First-principles data

gaseous CdF2⁻ (doublet, anion of: cadmium difluoride) was studied in ωB97X-D3(BJ), where its center–ligand internuclear distance R(Cd–F) equals 2.107 Å and its θ_F-Cd-F equals 118 degrees. The reaction O-[C3H9Si]* + Hf(NEtMe)4 → O-Hf(NEtMe)3* + [C3H9Si]NEtMe (Hf(NEtMe)4 = tetrakis(ethylmethylamido)hafnium) at a full inhibitor layer of (dimethylamino)trimethylsilane (bound by SiMe3(NMe2) + H* → SiC3H9* + C2H7N; 2.8 per nm²), less one molecule per cell, on amorphous SiO2 with 4.1 OH per nm² (1.45 nm² cell, gas at 10 Pa) was studied in transition-state theory on ωB97M-V//r2SCAN+rVV10 (remark: not checked against measurements; one patch of a glass that a learned potential made; the slab has a lower form; with estimated vibrations), where its log10(k/s⁻¹) from the adsorbed state at 250 °C equals -11.3. Within B3LYP-D4/C-PCM, the third transition state in the aqueous cleavage of the Zr-N bond of Zr(OH)3-NHZr(OH)3 (a cluster model of the oxidised surface of a nitride of Zr) by H2O2 (keeping its O-O bond) (3 further explicit waters, etchant at 1 mol/L, a path on which the metal first binds the new group; at this point: Zr-O forms and H transfer) is found to have a Zr–N distance to the leaving group of 2.362 Å, an imaginary frequency magnitude of 465 cm-1, a length of the forming Zr–O bond of 2.176 Å and an angle θ between the incipient bond and the bond to the leaving group (LG) of 84 degrees. interstitial O in amorphous InGaZnO4 (charge 0, as a peroxide ion, with O bonded to Ga at 2.04 Å, Zn at 2.16 Å, In at 2.27 Å, and O bonded to Ga at 2.06 Å, Ga at 2.15 Å, In at 2.42 Å) was studied in r2SCAN (remark: a learned potential made the glass), where its O–O bond length equals 1.539 Å, its maximum harmonic wavenumber ν̃_max of the defect atoms, host held fixed equals 806 cm-1 and its mean Bader charge on those oxygen atoms equals -0.74 e. Within r2SCAN, an iridium adatom on the (111) face of fcc iridium (bulk-truncated surface) (remark: not checked against measurements; uses lower magnetic states in which it wasn't relaxed) is found to have an E^f with respect to bulk of 1.84 eV. Within r2SCAN+rVV10, polar orthorhombic (Pca21) ZrO2 with C on 6.25% of the cation sites (stress-free, one quasi-random Zr30C2O64 cell) (remark: not checked against measurements) is found to have an a lattice parameter of 5.265 Å, a cell length b of 5.072 Å and a cell length c of 5.082 Å. Within ωB97M-V//ωB97X-D3(BJ), the IrO₂I⁻ + I dissociation channel of isolated IrO₂I₂⁻ (remark: not checked against measurements) is found to have a 0 K dissociation energy of 1.79 eV. A Cl atom (bonded to 3 Pt of the surface) of the adsorbed product of the step HfCl4 → HfCl3* + Cl* on clean Pt(111) (coverage 0.94 × 10¹⁴ cm⁻²) was studied in PBEsol ΔSCF on r2SCAN+rVV10 geometries (remark: not checked against measurements; the program warned about the relaxation's electronic state; the product may have lower forms), where its Cl 2p3/2 binding energy shift relative to Cl bonded to Hf in gas-phase HfCl₄ (work function of the adsorbate-free surface added) equals -1.69 eV. One impact of a neutral 15 eV Ar atom on Si(100)-(2×1):Br with one Br per dimer Si atom (incident along the normal, aimed at a point 0.1 Å from the middle of the widest gap between the top atoms, on a line that passes 1.90 Å from Si 1.2 Å below the top and 0.15 Å from Si 2.5 Å below the top, slab at 0 K, at the moment of the greatest force on the projectile) was studied in r2SCAN+rVV10 on r2SCAN geometries (remark: not checked against measurements; one trajectory, not a mean), where its potential energy relative to the slab at rest and the projectile at infinity equals 8.92 eV. Within HSE06 on r2SCAN+rVV10 geometries, tetragonal (P42/nmc) ZrO2 with Ge on 6.25% of the cation sites, with the dopants filling adjacent cation planes in turn, normal to the polar phase's b axis (stress-free, Zr30Ge2O64 cell) (remark: the same calculation in r2SCAN+rVV10 missed its lab check) is found to have an E − E_Pca2_1 of -34.9 meV per formula unit. Within RPBE, the Zr–vacancy pair in aluminum (Fm3̄m) (ground-state configuration along the migration path) (remark: the same calculation in PBEsol missed its lab check) is found to have a defect relaxation volume of 2.3 Å³. Within LDA, AlN:B (16.7 cat%), layered hexagonal structure with the layers fixed flat (in-plane cell vectors of the wurtzite phase's (0001) plane scaled by -3% biaxial strain, one special quasi-random Al₄₀B₈N₄₈ cell) (remark: not checked against measurements) is found to have a ΔE relative to the wurtzite film of 489.0 meV per formula unit. Within scalar-relativistic r2SCAN, a free pair of neutral carbon and chromium atoms (ΔE = E_pair − ΣE_atom, lowest electronic state identified) (remark: not checked against measurements) is found to have an interatomic potential at 0.35 Å of 870.6 eV, an interatomic potential at 0.4 Å of 626.5 eV, an interatomic potential at 0.45 Å of 462.4 eV, an interatomic potential at 0.5 Å of 343.3 eV, an interatomic potential at 0.6 Å of 186.4 eV and an interatomic potential at 0.7 Å of 101.4 eV. Within ωB97M-V//ωB97X-D3(BJ), the gas-phase dissociative electron attachment e⁻ + Se(NH2)(NEtMe) → Se(NEtMe) + NH2⁻ (remark: not checked against measurements) is found to have a thermochemical reaction threshold ΔE(0 K) of 1.54 eV. Within PBEsol (partly with r2SCAN force constants) + T-matrix and Boltzmann transport, the N interstitial in zinc-blende silicon carbide (charge-neutral, 1 unpaired spin) (remark: the same calculation in r2SCAN missed its lab check; leaves out scattering by the defect's spin or reorientation; may not be converged in the phonon mesh; from a small supercell, whose images affect the defect strongly; rough, as its distortion may be an artifact of one k-point) is found to have a critical defect concentration for a 10% drop in κL at 300 K of 2.5e+18 cm⁻³ and a critical defect concentration for a 50% drop in κL at 300 K of 5.5e+19 cm⁻³. Within B2GP-PLYP-D3(BJ)//ωB97X-D3(BJ), e + B(SiH₃)Cl₂ → Cl + B(SiH₃)Cl+ + 2e (dissociative ionization, gas phase) (remark: not checked against measurements) is found to have a thermochemical reaction threshold ΔE(0 K) of 11.82 eV. An O atom (bonded to 3 In and 1 Ga at 1.90 to 2.44 Å) in amorphous indium gallium oxide with an atomic In:Ga ratio of 2:1 (pristine structure from quench run 1) was studied in HSE06 on r2SCAN geometries (remark: such values missed their lab check; a learned potential made the glass), where its ¹⁷O C_Q equals -2.80 MHz. Within RPBE//rev-vdW-DF2, the reaction SiF3I* → SiF2I* + F* on Si-terminated TaSi2(10-12) (remark: a lower path, on which other bonds change too, may exist; the reactant is unbound in this method, so this means little) is found to have an intrinsic activation energy of the surface step, from the adsorbed reactant of 1.09 eV. O vacancy near the amorphous HfO₂/amorphous In₃GaZn₂O₈ interface (site with 3 In and 1 Zn neighbors in amorphous In₃GaZn₂O₈, 4.0 Å away from interface 1, electron chemical potential at the a-In₃GaZn₂O₈ VBM, with respect to O₂ molecules) was studied in HSE06 (remark: one site in one model; the defect moves or rebonds away from this site; a lower structure may be missing; not checked against measurements), where its defect formation energy in charge state +2 equals -2.25 eV. Within r2SCAN + SOC + Boltzmann transport with a constant mean free path, La₂Ir₃Ge₅ (Ibam) (r²SCAN geometry, c < a < b setting) (remark: not checked against measurements) is found to have a Δρ⊥/ρ0 (orbital, averaged over three axes, Bλ = 100 T·nm) of 4.3 %, a Δρ⊥/ρ0 (orbital, averaged over three axes, Bλ = 1000 T·nm) of 94 %, a longitudinal orbital MR ratio [ρ(B) − ρ(0)]/ρ(0) at Bℓ = 100 T nm, three-axis mean of 1.7 % and a longitudinal orbital MR ratio [ρ(B) − ρ(0)]/ρ(0) at Bℓ = 1000 T nm, three-axis mean of 26 %. Within CCSD(T)//PBE0-D3(BJ), the gas-phase reaction CH3CH(CH3)NC(CH3)NC(CH3)CH3 → CH3CHNC(CH3)NC(CH3)CH3 + CH3 (remark: not checked against measurements) is found to have a ΔH_298K of reaction of 317.7 kJ mol⁻¹. Ru_5/α-MoO₃(010) (clean surface) (lowest-energy structure found, unreacted with the surface) was studied in r2SCAN+rVV10 (remark: this method missed its lab check; an atom lies within the surface; may include a change of the surface itself), where its ΔE for detaching one adatom to infinite separation on the surface equals 0.36 eV. the SiH₂(OH)-Si(SiH₃)(GeH₃)₂ + HF reaction in water (Si-Si cleavage, SiGe cluster model) (associative pathway, 3 additional explicit waters, etchant concentration 1 mol/L) was studied in r2SCAN-D4/SMD//B3LYP-D4 (remark: this method missed its lab check; the change with temperature is unreliable), where its common logarithm of the transition-state theory (TST) rate per bond per second in 1 molar etchant at 80 °C equals 2.1. A Ga atom (bonded to 4 O; 3.18 Å from the defect) (the lower in coupling of 2 such) at interstitial H (charge +1; as a hydroxyl; nearest metals Zn at 2.5 Å, Zn at 2.5 Å, Zn at 2.5 Å, Ga at 3.2 Å and Ga at 3.2 Å) in amorphous In-Ga-Zn-O (In:Ga:Zn = 1:2:1) was studied in HSE06 on r2SCAN geometries (remark: such values missed their lab check; a learned potential made the glass), where its ⁷¹Ga quadrupolar coupling constant C_Q equals 12.1 MHz.